Calculations on a substitutional zinc impurity at the gallium site (site 2 of 3) in Al1 Ga5 Sb6 (Pmm2) (1 out of 10) with rVV10 yield a calculated E_LUMO − E_HOMO of 0.000 eV.

With PBEsol, we obtain for Ag8 Au2 In1 (C2/m) a cell volume per atom of 17 A^3/atom.

With r2SCAN, we obtain for a (010)-oriented surface of As2 Ga3 In1 N2 (Cm) (film 7.2 angstroms in thickness) an ionization potential of 5.0 eV.

With PBEsol, we obtain for Ag1 La2 Ni4 Sb3 (P-4m2) a cell volume per atom of 19 A^3/atom.